pristine wurtzite ZnO(10-10), Cl atom (bonded to 2 Zn of the surface; one of 2 alike) of the adsorbed product of the step HfCl3* → HfCl2* + Cl* (earlier: HfCl4 dissociates at its bond to Cl), adsorption density 0.75 nm⁻²
functional: HSE06 ΔSCF on r2SCAN+rVV10 geometries
remark: its lab check passed, but had no case like this; the product may have lower forms
Cl 2p3/2 core-electron binding energy (CEBE) from the adsorbate-free substrate's vacuum level on a scale anchored to one measured line: 204.21 eV

bare monoclinic HfO2(001), Cl atom (bonded to Hf of the surface; accepting an H bond from O) of reacted HCl (split into Cl (on Hf) and H (on O)), coverage 0.95 per nm²
functional: r2SCAN ΔSCF on r2SCAN+rVV10 geometries
remark: its lab check passed, but had no case like this; the surface is metastable, as it has a lower form; other products may be lower
Cl 2p3/2 core-electron binding energy (CEBE) from the adsorbate-free substrate's vacuum level on a scale anchored to one measured line: 204.44 eV

Si(100)-p(2×2) (clean, buckled dimers), Cl atom (bonded to S, and to Si of the surface; one of 2 alike) of intact adsorbed SOCl2, adsorption density 0.85 nm⁻²
functional: HSE06 ΔSCF on r2SCAN+rVV10 geometries
remark: its lab check passed, but had no case like this; at best metastable, as a reacted form is lower; a bond of the surface opens; less sure, as electrons probably drifted into a level that the hole pulls down
Cl 2p3/2 core-electron binding energy (CEBE) from the adsorbate-free substrate's vacuum level on a scale anchored to one measured line: 204.30 eV

adsorbate-free Ru (0001) facet, Cl atom (in Cl4Mo; bonded to Mo, and to 2 Ru of the surface; one of 2 alike) of the adsorbed product of the step MoCl5 → MoCl4* + Cl*, adsorption density 0.99 nm⁻²
functional: r2SCAN ΔSCF on r2SCAN+rVV10 geometries
remark: its lab check passed, but had no case like this; the product may have lower forms
Fermi-referenced Cl 2p3/2 XPS binding energy calibrated to a single measured peak: 199.01 eV

adsorbate-free Cu (111) facet, Cl atom (in Cl3MoO; bonded to Mo, and to 2 Cu of the surface) of the adsorbed product of the step MoOCl4 → MoOCl3* + Cl*, adsorption density 1.14 nm⁻²
functional: r2SCAN ΔSCF on r2SCAN+rVV10 geometries
remark: its lab check passed, but had no case like this; may be in another magnetic state; the product may have lower forms
Fermi-referenced Cl 2p3/2 XPS binding energy calibrated to a single measured peak: 198.39 eV

adsorbate-free (111) surface of CoSi2 with Si/Co/Si as its top three atomic layers, Cl atom (in ClHSi; bonded to Si) of reacted SiH2Cl2 (split into ClH2Si (on Co and Si) and Cl (on Co and Si)), adsorption density 0.91 nm⁻²
functional: r2SCAN ΔSCF on r2SCAN+rVV10 geometries
remark: its lab check passed, but had no case like this; other products may be lower
Fermi-referenced Cl 2p3/2 XPS binding energy calibrated to a single measured peak: 199.13 eV

α-cristobalite SiO2(101) surface with 4.9 single silanol groups per nm², Cl atom (in AlCl3HHfO2; bonded to Hf; accepting 2 H bonds from O) of the adsorbed product of the step Al-O-H* + HfCl4 → Al-O-HfCl3* + HCl (earlier: AlMe3 monomer binds at O-H and loses Me as CH4, then H2O replaces the grafted group's Me with OH, releasing CH4 (twice)), adsorption density 0.61 nm⁻²
functional: r2SCAN ΔSCF on r2SCAN+rVV10 geometries
remark: its lab check passed, but had no case like this; the product may have lower forms
Cl 2p3/2 core-electron binding energy (CEBE) from the adsorbate-free substrate's vacuum level on a scale anchored to one measured line: 204.92 eV

clean NiSi(010) surface (indexed in Pnma with b as the shortest axis), Cl atom (in Cl3Si; bonded to Si, and to Ni of the surface) of reacted SiCl4 (split into Cl3Si (on Ni and Si) and Cl (on Si)), adsorption density 0.89 nm⁻²
functional: r2SCAN ΔSCF on r2SCAN+rVV10 geometries
remark: its lab check passed, but had no case like this; the thin slab distorts; the surface is metastable, as it has a lower form; other products may be lower
Fermi-referenced Cl 2p3/2 XPS binding energy calibrated to a single measured peak: 199.55 eV